We ran RPBE on a single iron adatom on the bare NiSi(010) surface indexed in the Pnma setting with b as the smallest lattice parameter (with any surface reaction taken into account) (remark: the same calculation in r2SCAN+rVV10 missed its lab check; it reacts with the surface, and a lower structure may well be missing; the thin slab distorts; the surface is metastable, as it has a lower form) and found that its binding energy against the free atom (positive if bound) is 4.23 eV.
When the ligand transfer O* + CF4 → O-CF3* + F*, which hands F to a top Mg atom (originally bonded to 5 O) on MgO (100) surface, no adsorbates (1.41 nm² supercell) is calculated with transition-state theory on rev-vdW-DF2//r2SCAN+rVV10 (remark: not checked against measurements), the log10 of the rate of crossing the barrier in s⁻¹ (from the gas at 1 Torr, per free site, 150 °C) is -22.2, the log10 of the rate of crossing the barrier in s⁻¹ (from the gas at 1 Torr, per free site, 250 °C) is -17.6, the log10 of the rate of crossing the barrier in s⁻¹ (from the gas at 1 Torr, per free site, 350 °C) is -14.5, the log10 of the rate constant of crossing the barrier in s⁻¹ (from the adsorbed state, 150 °C) is -13.6 and the log10 of the rate constant of crossing the barrier in s⁻¹ (from the adsorbed state, 250 °C) is -8.8.
When the recoil ejection of MoF from the surface of clean Mo(100) surface after addition of 5.1 F/nm² (recoil of 7.331 eV along the outward normal given to the entire MoF group with the ligands it shares with neighbours, 9 Mo–Mo and 1 F–Mo surface bonds, Mo 1.48 Å beneath the top atom, cell area 0.79 nm², 0 K, one trajectory) is calculated with r2SCAN molecular dynamics, the gain in potential energy (at 15.75 fs) is 1.22 eV, the gain in potential energy (at 32.95 fs) is 2.67 eV, the gain in potential energy (at 52.31 fs) is 3.89 eV, the gain in potential energy (at 75.2 fs) is 4.96 eV, the gain in potential energy (at 104.62 fs) is 5.68 eV and the gain in potential energy (at 140.58 fs) is 6.08 eV.
We ran PBE0-D3(BJ)/SMD//B3LYP-D4 on the aqueous cleavage of the In-P bond of In(OH)2(H2O)-PH2 (a cluster model of InP) by acid hydrolysis with H3O⁺ (4 further explicit waters, etchant at 1 mol/L, hydrolysis) (remark: this method missed its lab check; the change with temperature is unreliable; the metal has fewer neighbors than in many solids, so may react far more easily than its film; the metal may hold too few waters; ωB97M-V's barriers on metals are below measured ones) and found that its log10 of the Eyring rate per bond in s⁻¹ (80 °C, 1 mol/L of etchant) is 0.4 and its log10 of the Eyring rate per bond in s⁻¹ (160 °C, 1 mol/L of etchant) is 2.7.
We ran HSE on a La-for-Hf substitution next to a N-for-O substitution in HfO2 (hafnium oxide) (Pca21) (global-minimum configuration found for each charge state) (remark: not checked against measurements) and found that its relaxation volume (charge +1, Fermi level at the valence band top) is 15.9 Å³ and its relaxation volume (charge +1, Fermi level at the conduction band bottom) is 17.3 Å³.
When the reaction Al(EtCp)Cl2* → AlCl2* + (EtCp)* on Al/Ru-terminated RuAl(110) is calculated with optB88-vdW//rev-vdW-DF2 (remark: the same calculation in rev-vdW-DF2 missed its lab check; an adsorbate's ring lies on the surface, and has nearly left its metal), the activation barrier from the adsorbed reactant is 0.40 eV.
When a S-for-N substitution next to a N-site vacancy in wurtzite GaN (charge +1, spin 1/2, about C1 symmetry, nucleus: Ga with 3 N at 1.93 to 1.95 Å, with the most spin) is calculated with DD-PBE0 on HSE06 geometries, the quadrupole coupling eQVzz/h of ⁶⁹Ga is 38.5 MHz and the net spin on the atom (in its Voronoi cell) is 0.163 electrons.
We ran r2SCAN + T-matrix and Boltzmann transport on a Na-for-In substitution in ZnInGaO4 (zinc indium gallium oxide) (R3m) (ordered model, q = 0, defect density 1e20 cm⁻³, orientational average) (remark: this method missed its lab check; the real, disordered material conducts heat much less well) and found that its lattice thermal conductivity at 300 K (free paths limited by boundaries to 20 nm) is 4.53 W/(m K), its lattice thermal conductivity at 300 K (free paths limited by boundaries to 100 nm) is 7.03 W/(m K) and its lattice thermal conductivity at 300 K (free paths limited by boundaries to 1000 nm) is 10.9 W/(m K).